formula; space group; case; method; remark; result
triclinic W2Re2SSe7; P1, No. 1; F(i) (q = 0) center, 24-atom supercell; LDA; -; N(E) within ~0.4 eV of E_F 0.325 states/eV per atom
CmCdO2; P4/mmm; -; r2SCAN; doubtful; "N(E) within ~0.4 eV of E_F 0.340 states/eV per atom; spin polarisation in the vicinity of the Fermi level -19.77 %"
tetragonal Mg4AuCu; I422, No. 97; -; LDA; -; N(E) within ~0.4 eV of E_F 0.363 states/eV per atom
orthorhombic Mo2Rh5Co; Amm2, No. 38; -; r2SCAN; -; "N(E) within ~0.4 eV of E_F 0.671 states/eV per atom; spin polarisation in the vicinity of the Fermi level 1.15 %; largest atomic spin magnetic moment 1.642 μ_B"
orthorhombic Zr3CAs; Cmcm, No. 63; P(As) center, 1 out of 6; optPBE-vdW; -; N(E) within ~0.4 eV of E_F 0.451 states/eV per atom
trigonal TaWSe2Te2; P3m1, No. 156; As(Se) center (site 2 of 4), 1 out of 12; TM; -; N(E) within ~0.4 eV of E_F 0.411 states/eV per atom
rhombohedral BaPt3; R-3m, No. 166; Sr(Ba) center, 1 out of 8; r2SCAN; -; N(E) within ~0.4 eV of E_F 0.451 states/eV per atom
Zr6NbMoC8; C2/m; neutral Zr vacancy (site 2 of 3), 48-atom cell; r2SCAN; -; N(E) within ~0.4 eV of E_F 0.289 states/eV per atom
hexagonal Y4ZnC2Bi; P-6m2, No. 187; Zr(Y) center (site 2 of 2), 1 out of 16; HSE06; -; N(E) within ~0.4 eV of E_F 0.497 states/eV per atom
tetragonal Ru2Ni3PtAl6; P4/mmm, No. 123; Ge(Al) center (site 1 of 3), dopant: Ge, 8.33%; HSE06; -; N(E) within ~0.4 eV of E_F 0.240 states/eV per atom
monoclinic Mg5Rh6Cu; C2/m, No. 12; -; vdW-DF3-opt1; -; N(E) within ~0.4 eV of E_F 0.909 states/eV per atom
trigonal InBi4Te7; P-3m1, No. 164; -; HISS; -; N(E) within ~0.4 eV of E_F 0.189 states/eV per atom